Simulation summary

In3S4 in P-1, Se substituting for S (5-fold site), 1 in 20 by rev-vdW-DF2 => electronic DOS in a window of about ±0.4 eV centered on the Fermi energy 0.204 states/eV per atom